First-principles data

Fe2NiB2 [Cmmm] by r2SCAN → magnetic moment 0.0 μB/atom
CsPuTaO6 [Imma] by r²SCAN+U → magnetic moment 0.0 μB/atom
Fe2IrGa [F-43m] by r2SCAN → magnetic moment 1.4 μB/atom
Pb2FePuO8 [Cmmm] by r2SCAN → magnetic moment 0.0 μB/atom
Ni7Ir [Fm-3m] by r2SCAN → magnetic moment 0.8 μB/atom
C30H18F12N6P2RhS6 [C2/m] by r²SCAN+rVV10 → magnetic moment 0.0 μB/atom
Ti2VGe [P4/mmm] by r2SCAN → magnetic moment 0.0 μB/atom
CrPd6Cu3 [P21/m] by r2SCAN → magnetic moment 0.0 μB/atom
Sc3Mn2RhSi3 [Amm2] by r2SCAN → magnetic moment 0.0 μB/atom
NiRhPdPt [I-4m2] by r2SCAN → magnetic moment 0.7 μB/atom
Ti3Al5 [P4/mmm] by r2SCAN → magnetic moment 0.0 μB/atom
Rb2NbI5Br [I4mm] by r²SCAN+rVV10 → magnetic moment 0.0 μB/atom
Ti2RhCu [I4/mmm] by r2SCAN → magnetic moment 0.1 μB/atom
La4CuTe3 [Cmmm] by r²SCAN+rVV10 → magnetic moment 0.1 μB/atom
CsCuPS4 [I4/mcm] by r²SCAN+rVV10 → magnetic moment 0.0 μB/atom
NaTl4Np3O12 [I4/mmm] by r²SCAN+U → magnetic moment 0.0 μB/atom
Ti2Co2Ni [Cmcm] by r2SCAN → magnetic moment 0.1 μB/atom
Sc5Mn2Al4 [Pbam] by r2SCAN → magnetic moment 0.5 μB/atom
Cs3Ce2YS6 [C2/m] by r²SCAN+rVV10 → magnetic moment 0.2 μB/atom
AcPuZrO6 [P-31c] by r2SCAN → magnetic moment 0.0 μB/atom
CoIrAsO6 [P-31c] by r²SCAN+U → magnetic moment 0.1 μB/atom
filled skutterudite SrFe4As12 by r2SCAN → magnetic moment 0.0 μB/atom
TlCdMnBr5 [C2/c] by r²SCAN+U+rVV10 → magnetic moment 0.0 μB/atom
Li4FeO4 [P-1] by r²SCAN+U → magnetic moment 0.0 μB/atom
Ac3Cu2CoO9 [P-3m1] by r²SCAN+U → magnetic moment 0.0 μB/atom
FeSc4Br5 [P4_2/nnm] by r²SCAN+rVV10 → magnetic moment 0.0 μB/atom
NiPd4Pt3 [I4/mmm] by r2SCAN → magnetic moment 0.3 μB/atom
ScNiPtAl [F-43m] by r2SCAN → magnetic moment 0.0 μB/atom
ilmenite-type NiMnO3 [R-3] by r²SCAN+U → magnetic moment 0.2 μB/atom [experimental value: saturation moment per atom 0.14 μB (ilmenite, approximate, per formula unit)]
Ba6In2P [P21/c] by r2SCAN → magnetic moment 0.0 μB/atom
Co2Rh5Pt5 [C2/m] by r2SCAN → magnetic moment 0.8 μB/atom
C2H6KO10P2V2 [P-1] by r²SCAN+U+rVV10 → magnetic moment 0.0 μB/atom